DFT results

| Crystal | Case | Functional | Remark | Log10 of the net rate per site in s⁻¹, ignoring competing reactions (150 °C) | Log10 of the net rate per site in s⁻¹, ignoring competing reactions (250 °C) | Log10 of the net rate per site in s⁻¹, ignoring competing reactions (350 °C) |
|---|---|---|---|---|---|---|
| amorphous HfO2 with 6.7 OH per nm² | reaction O-H* + HfCl4 → O-HfCl3* + HCl at a full inhibitor layer of 1,3-dimethylimidazol-2-ylidene (bound by IMe + H* → C5H9N2*; 0.8 per nm²), 1.19 nm² cell, gas at 10 Pa | transition-state theory on HSE06-D3(BJ)//r²SCAN+rVV10 | not checked against measurements; from a constrained structure, not a true saddle; one patch of a glass that a learned potential made; the products lie above the transition state; with estimated vibrations | -5.8 | -1.6 | 1.1 |